Simulation summary

r2SCANh predicts that Nd2O3 (Ia-3) (remark: 4f moments left out) has a net moment of 0.00 μB/atom.

r2SCAN+rVV10 gives Nb2Te9 (P-1) a net moment of 0.00 μB/atom.

r²SCAN predicts that Bi5Ru2O12 (C2/m) has a net moment of 0.00 μB/atom.

r²SCAN gives Li2SnGeS4 (Cm) a net moment of 0.00 μB/atom.

r2SCAN+rVV10 gives Sc3S4 (C2/m) a net moment of 0.00 μB/atom.

r2SCAN+rVV10 gives hafnium oxide (Pbcn) a net moment of 0.00 μB/atom.

r2SCAN+rVV10 predicts that BiRhO3 (Pnma) has a net moment of 0.00 μB/atom.

r2SCAN+rVV10 predicts that CsZnBr3 (C2/m) has a net moment of 0.00 μB/atom.